Task: estimate the r2SCAN+rVV10 result for NdHg (110) on Au (111).
Answer: separation work 2.51 J m-2, shortest nearest-neighbour distance across the interface 2.83 Å and contact potential -1.80 eV

Q: What does r2SCAN+rVV10 give for Hf5Al3N (0001) on Rh (111)?
A: The separation work is 5.20 J m-2, the shortest nearest-neighbour distance across the interface is 2.34 Å and the contact potential is -0.662 eV.

Q: What does r2SCAN+rVV10 give for Ba3In2O6 (001) on orthorhombic BaTiO3 (100)?
A: The separation work is 2.85 J m-2, the shortest nearest-neighbour distance across the interface is 1.94 Å and the interface dipole is -2.27 eV.

Task: estimate the r2SCAN+rVV10 result for InAs (110) on MgSc2S4 (110).
Answer: separation work 0.658 J m-2, shortest nearest-neighbour distance across the interface 2.54 Å and interface dipole 0.00205 eV

Q: What does r2SCAN+rVV10 give for Fd-3m C(100) on Ibam Ba2ZnSb2(010)?
A: The separation work is 1.04 J m-2, the shortest nearest-neighbour distance across the interface is 2.26 Å and the interface dipole is 2.59 eV.

Task: estimate the r2SCAN+rVV10 result for YSe (100) on Ru (0001).
Answer: separation work 2.41 J m-2, shortest nearest-neighbour distance across the interface 2.68 Å and contact potential -2.24 eV

Q: What does r2SCAN+rVV10 give for SrTe (100) on trigonal SiO2 (01-11)?
A: The separation work is 0.508 J m-2, the shortest nearest-neighbour distance across the interface is 2.24 Å and the interface dipole is -0.833 eV.

Task: estimate the r2SCAN+rVV10 result for Pd7Se2 (001) on CuAl (10-1).
Answer: separation work 3.72 J m-2, shortest nearest-neighbour distance across the interface 2.38 Å and contact potential 0.265 eV